monoclinic KH3NBr (P21, #4); GGA-PBEsol; calculated direct gap E_g,dir 4.173 eV
monoclinic AgC5N6H3 (P21/c, #14), +1.2% uniaxial deformation along [001]; HSE06 hybrid DFT; calculated direct gap E_g,dir 3.157 eV
rhombohedral CaSbO3 (R-3, #148), under +4.5% shear between [11-20] and [0001]; PBE0; calculated direct gap E_g,dir 3.679 eV; optical transition energy (median) 8.430 eV
P4S9 (P21/c), +2% uniaxial strain along [100], other dimensions held; HSE06+D3(BJ); calculated direct gap E_g,dir 3.561 eV